Calculated properties

Calculations on Li4Al3Ge3O12I (space group P-43n) with HSE06 yield an optical permittivity ε_opt of 2.59, a refractive index of 1.61, a Δn of 0.000, an electronic zero-frequency reflectivity R(0) of 0.055 and an electronic polarizability α_e of 27.5 Å³ per formula unit. With r2SCAN and HSE06, we obtain for tetragonal CaAgMgF6 (space group P42nm) (remark: has imaginary modes) an optical permittivity ε_opt of 2.34, a refractive index of 1.53, a Δn of 0.025, an electronic zero-frequency reflectivity R(0) of 0.044, an electronic polarizability α_e of 9.04 Å³ per formula unit and a highest LO frequency of the IR-active modes of 556 cm-1.